Calculated properties

| Formula | Symmetry | Theory | Result |
|---|---|---|---|
| orthorhombic LiBaYO3 | Cmcm, No. 63 | r²SCAN+SOC | valence-band spin-splitting energy 0.00 meV; k-linear spin-splitting coefficient of the valence band 0.00 eV Å; SOC-induced conduction-band spin splitting 0.00 meV; spin-splitting parameter α of the conduction band 0.00 eV Å |
| orthorhombic SrPt3O6 | Cmmm, No. 65 | r²SCAN+SOC | valence-band spin-splitting energy 0.00 meV; k-linear spin-splitting coefficient of the valence band 0.00 eV Å; SOC-induced conduction-band spin splitting 0.00 meV; spin-splitting parameter α of the conduction band 0.00 eV Å |
| triclinic C9H10O4 | P1, No. 1 | r²SCAN+SOC | valence-band spin-splitting energy 0.00 meV; SOC-induced conduction-band spin splitting 0.00 meV |
| Rb3Na2PbF9 | P-3m1 | r²SCAN+SOC | valence-band spin-splitting energy 0.00 meV; k-linear spin-splitting coefficient of the valence band 0.00 eV Å; SOC-induced conduction-band spin splitting 0.00 meV; spin-splitting parameter α of the conduction band 0.00 eV Å |
| cubic Mg2Hg2SF6 | Fd-3m, No. 227 | r²SCAN+SOC | valence-band spin-splitting energy 0.00 meV; k-linear spin-splitting coefficient of the valence band 0.00 eV Å; SOC-induced conduction-band spin splitting 0.00 meV; spin-splitting parameter α of the conduction band 0.00 eV Å |
| KLiInBr3 | P21/m | r²SCAN+SOC | valence-band spin-splitting energy 0.00 meV; k-linear spin-splitting coefficient of the valence band 0.00 eV Å; SOC-induced conduction-band spin splitting 0.00 meV; spin-splitting parameter α of the conduction band 0.00 eV Å |
| Fr3P2Cl9 | P-3m1 | r²SCAN+SOC | valence-band spin-splitting energy 0.00 meV; k-linear spin-splitting coefficient of the valence band 0.00 eV Å; SOC-induced conduction-band spin splitting 0.00 meV; spin-splitting parameter α of the conduction band 0.00 eV Å |
| monoclinic Ag(C4H4N2)(NO2) | C2/c, No. 15 | r²SCAN+SOC | valence-band spin-splitting energy 0.00 meV; k-linear spin-splitting coefficient of the valence band 0.00 eV Å; SOC-induced conduction-band spin splitting 0.00 meV; spin-splitting parameter α of the conduction band 0.00 eV Å |
| rhombohedral CaB2S4 | R-3, No. 148 | r²SCAN+SOC | valence-band spin-splitting energy 0.00 meV; k-linear spin-splitting coefficient of the valence band 0.00 eV Å; SOC-induced conduction-band spin splitting 0.00 meV; spin-splitting parameter α of the conduction band 0.00 eV Å |
| cubic CuAl5Se8 | F-43m, No. 216 | r²SCAN+SOC | valence-band spin-splitting energy 5 meV; SOC-induced conduction-band spin splitting 0.00 meV |
| monoclinic Ga6SnTe10 | C2, No. 5 | r²SCAN+SOC | valence-band spin-splitting energy 77 meV; SOC-induced conduction-band spin splitting 88 meV |
| monoclinic Cs2RbTlO3 | C2/m, No. 12 | r²SCAN+SOC | valence-band spin-splitting energy 0.00 meV; k-linear spin-splitting coefficient of the valence band 0.00 eV Å; SOC-induced conduction-band spin splitting 0.00 meV; spin-splitting parameter α of the conduction band 0.00 eV Å |
| orthorhombic Y2ZrS5 | Cmcm, No. 63 | r²SCAN+SOC | valence-band spin-splitting energy 0.00 meV; k-linear spin-splitting coefficient of the valence band 0.00 eV Å; SOC-induced conduction-band spin splitting 0.00 meV; spin-splitting parameter α of the conduction band 0.00 eV Å |
| NbF5 | Pnma | r²SCAN+SOC | valence-band spin-splitting energy 0.00 meV; k-linear spin-splitting coefficient of the valence band 0.00 eV Å; SOC-induced conduction-band spin splitting 0.00 meV; spin-splitting parameter α of the conduction band 0.00 eV Å |
| Ag2GeF6 | P21/c | r²SCAN+SOC | valence-band spin-splitting energy 0.00 meV; k-linear spin-splitting coefficient of the valence band 0.00 eV Å; SOC-induced conduction-band spin splitting 0.00 meV; spin-splitting parameter α of the conduction band 0.00 eV Å |
| GaHfCl5 | C2/c | r²SCAN+SOC | valence-band spin-splitting energy 0.00 meV; k-linear spin-splitting coefficient of the valence band 0.00 eV Å; SOC-induced conduction-band spin splitting 0.00 meV; spin-splitting parameter α of the conduction band 0.00 eV Å |